First-principles data

compound; space group; case; method; lowest optical phonon frequency at Γ (imaginary shown as negative) [cm⁻¹]
BiI3; -; sheet; PW91; 26.33
VWN2; P-3m1; -; PET-OMat-S (machine-learned potential); 174.1
wurtzite AlN; P63mc; uniaxial ε_[11-20] = +2%, ε_⊥ = 0; PET-MAD-S 1.6 (machine-learned potential); 248.8
PbGe5C2; P3m1; -; GFN1-xTB (tight binding); -492.5
Pb2HgSn2Te5; P4mm; -; PET-MAD-S 1.6 (machine-learned potential); -41.37
SnO2; -; sheet; SevenNet-0 (machine-learned potential); 355.5
ordered Hg0.5Zn0.5O; R3m; -; PET-OMat-S (machine-learned potential); 35.85
Hg2SnS3; P-3m1; constrained to the Cd2SnS3 lattice; PBEsol; 39.45